compound, symmetry, system, functional, work function [eV]
LaAl4, I4/mmm, (110) surface, r²SCAN+rVV10, 3.84
Zr6O2N, Pnnm, (112) facet, DFT (r2SCAN), 3.31